2H-carborundum / LDA / lattice constant a 3.056 Å / lattice constant c 5.016 Å; vs experimental value: a = 3.08, c = 5.05 Å (2H (wurtzite))
SnGeSeTe [Cm], (010) surface, 4.2 Å film / PBEsol / ionization energy 4.56 eV